Simulation summary

Task: estimate the PBE result for Ge$_{5}$Si (P3m1) (at a pressure of 1 GPa) (remark: without LO-TO splitting).
Answer: top zone-centre optical mode 385 cm^-1

Task: estimate the PBEsol result for ScLuO$_{3}$ (P3m1) ((0001)-plane biaxial strain: +0.8%) (remark: without LO-TO splitting).
Answer: top zone-centre optical mode 549 cm^-1

Q: What does MACE-MPA-0 (machine-learned potential) give for Y2ScAlO6 (P4/mmm) (remark: without LO-TO splitting)?
A: The top zone-centre optical mode is 807 cm^-1.

Q: What does MACE-MPA-0 (machine-learned potential) give for Ag$_{2}$HgO$_{2}$ (I4/mmm) (remark: without LO-TO splitting)?
A: The top zone-centre optical mode is 494 cm^-1.

Task: estimate the EAM (force field) result for TiWAl4 (F222) (remark: without LO-TO splitting).
Answer: top zone-centre optical mode 309 cm^-1

Task: estimate the PET-OMat-S (machine-learned potential) result for Fe2CoNi (P4/mmm) (remark: doubtful: it relaxed to a cell whose proportions differ from the given one's by over 8%; without LO-TO splitting).
Answer: top zone-centre optical mode 293 cm^-1

Q: What does PET-OMat-S (machine-learned potential) give for TaRuN$_{2}$ (P$\bar{6}$) (remark: without LO-TO splitting)?
A: The top zone-centre optical mode is 711 cm^-1.

Task: estimate the PBE result for CaHI (calcium hydride iodide) (P6$_{3}$/mmc) (remark: without LO-TO splitting).
Answer: top zone-centre optical mode 819 cm^-1